Calculations on Mo_Ti in C11b Ti2Pd (1 out of 18) with r²SCAN (remark: doubtful) yield a substitution energy of 1.09 eV.
With PET-MAD-S 1.6 (machine-learned potential), we obtain for In_Hg (site 1 of 3) in Cd3 Hg3 S5 Se1 [P1, No. 1] (1 out of 9) a substitution energy of -1.28 eV.